crystal; space group; functional; onset of direct absorption at 1 per μm [eV]; computed onset above band gap [eV]; onset of direct absorption at 10 per μm [eV]; direct absorption at 589 nm [per μm]; efficiency of an ideal solar cell 0.5 μm thick by direct absorption [%]
IrNaCl4; C2/m, No. 12; r²SCAN+rVV10 shifted to the HSE06 gap; 3.35; 0.31; 3.54; 0.00; 1.7
NiZnF5; P21/c, No. 14; r²SCAN+U shifted to the HSE06 gap; 3.21; 0.04; 3.67; 0.00; 2.6
CdLi2SiS4; I-4, No. 82; r²SCAN shifted to the HSE06 gap; 4.52; 0.17; 4.97; 0.00; 0.0
alluaudite-type KCu4As3O12; -; r²SCAN shifted to the HSE06 gap; 3.86; 0.06; 4.15; 0.00; 0.1
Gd2Ge2O7; P41212; r²SCAN shifted to the HSE06 gap; 5.74; 0.07; 6.51; 0.00; 0.0
PuAc2TlO8; P2/m, No. 10; r²SCAN shifted to the HSE06 gap; 3.06; 0.21; 3.33; 0.00; 3.9
ZnV2O2F8; P-1; r²SCAN+rVV10 shifted to the HSE06 gap; 5.37; 0.04; 5.52; 0.00; 0.0
Ge2ON2; Cmc21, No. 36; r²SCAN shifted to the HSE06 gap; 4.73; 0.62; 5.40; 0.00; 0.0
Al2MgGeN4; I-42m, No. 121; r²SCAN shifted to the HSE06 gap; 4.73; 0.02; 5.38; 0.00; 0.0
K3Na2NpO6; C2/m; r²SCAN shifted to the HSE06 gap + spin-orbit coupling; 3.00; 0.04; 4.67; 0.00; 3.3
CrH2P3O10; P21/c; r²SCAN+U shifted to the HSE06 gap; 5.28; 0.03; 6.77; 0.00; 0.0
LuAg3Cl6; R-3; r²SCAN+rVV10 shifted to the HSE06 gap; 4.79; 0.44; 5.46; 0.00; 0.0
MgV3P4O14; P21/c, No. 14; r²SCAN+U shifted to the HSE06 gap; 4.39; 0.79; 5.04; 0.00; 0.0
ZnSeO4; Pmn21; r²SCAN shifted to the HSE06 gap; 5.07; 0.54; 5.96; 0.00; 0.0
Pb2BaCs3Br9; P-3m1, No. 164; r²SCAN+rVV10 shifted to the HSE06 gap; 3.76; 0.10; 4.04; 0.00; 0.4
CuFe2P4O14; P21/c, No. 14; r²SCAN+U shifted to the HSE06 gap; 4.04; 0.18; 4.19; 0.00; 0.0
NpHgCl5; P-1, No. 2; r²SCAN+rVV10 shifted to the HSE06 gap; 2.96; 0.26; 4.17; 0.00; 5.2
SrTe2F10; C2/c; r²SCAN+rVV10 shifted to the HSE06 gap; 6.71; 0.15; 6.78; 0.00; 0.0
TlLuC2O6; C2/c, No. 15; r²SCAN shifted to the HSE06 gap + spin-orbit coupling; 5.65; 0.17; 5.75; 0.00; 0.0
CsLi2SbS4; I-42m; r²SCAN+rVV10 shifted to the HSE06 gap; 3.66; 0.38; 3.80; 0.00; 0.7
Rb2LiVCl6; C2/m; r²SCAN+U+rVV10 shifted to the HSE06 gap; 3.15; 0.06; 4.24; 0.00; 0.5
Rh2MgO4; Pnma, No. 62; r²SCAN shifted to the HSE06 gap; 3.23; 0.22; 3.42; 0.00; 2.5
C5H8O5; C2, No. 5; r²SCAN+rVV10 shifted to the HSE06 gap; 6.58; 0.22; 7.71; 0.00; 0.0
C14H14N4O3S; P21, No. 4; r²SCAN+rVV10 shifted to the HSE06 gap; 3.89; 0.15; 4.18; 0.00; 0.2